Sr2MgGa3Sn4 (C222, #21), neutral Sn vacancy (site 2 of 3), calculated in a cell of 30 atoms; DFT-PBEsol; D(E) averaged from about 0.4 eV below to about 0.4 eV above EF 0.414 states/eV per atom
Ti3N (R-3c, #167); PET-MAD-S 1.6 (machine-learned potential); isotropic shear modulus μ (Hill approximation) 77.95 GPa; E_Hill 202.4 GPa; elastic constant C11 260.9 GPa; elastic constant C12 125.0 GPa; elastic constant C13 105.3 GPa; elastic constant C33 312.7 GPa
BaPdZn2 (Cmcm, #63); TM (remark: doubtful: it includes the strain energy of another functional's geometry); E_f -0.3 eV/atom
CrPdAs (Pnma, #62); mBEEF; D(E) averaged from about 0.4 eV below to about 0.4 eV above EF 0.363 states/eV per atom; spin polarization around the Fermi energy 22.61 %; highest spin magnetic moment among all atomic sites 3.542 Bohr magnetons
Sn5Ge8Si (Cm, #8), neutral Ge vacancy (site 6 of 8), calculated in a cell of 42 atoms; AM05; D(E) averaged from about 0.4 eV below to about 0.4 eV above EF 0.189 states/eV per atom
FeCo2 (R3m, #160), neutral Co antisite on the Fe site (6-fold site), calculated in a cell of 24 atoms; DFT-r2SCAN; D(E) averaged from about 0.4 eV below to about 0.4 eV above EF 0.806 states/eV per atom; spin polarization around the Fermi energy -70.56 %; cell spin magnetic moment 49.54 Bohr magnetons; highest spin magnetic moment among all atomic sites 3.036 Bohr magnetons
GeGa4Se7 (Pc), neutral Ga vacancy (site 1 of 4), 48-atom cell; DFT-PBEsol (remark: doubtful); cell spin magnetic moment 0.274 Bohr magnetons; highest spin magnetic moment among all atomic sites 0.067 Bohr magnetons
TaMoCN (P3m1), B substituting for C (site 2 of 2), 25% B; DFT-PBEsol; D(E) averaged from about 0.4 eV below to about 0.4 eV above EF 0.422 states/eV per atom
Al4P2AsSb (11-20) (P3m1, #156), 8.0 Å slab; DFT-HSE06; electron affinity χ 3.7 eV
Mn2GeI6 (P-31m, #162), atomically thin sheet, 1 monolayer; SCAN+rVV10 (remark: not the ground state); ionisation energy 6.1 eV
Cr2HfVN4 (R3m), (11-20) surface, 4.5 Å film; DFT-PBEsol; D(E) averaged from about 0.2 eV below to about 0.2 eV above EF 0.421 states/eV per atom; spin polarization around the Fermi energy 32.77 %; highest spin magnetic moment among all atomic sites 2.124 Bohr magnetons
Ag2Cu7 (110) (I4/mmm, #139), 7.7 Å slab; SOGGA; D(E) averaged from about 0.2 eV below to about 0.2 eV above EF 0.320 states/eV per atom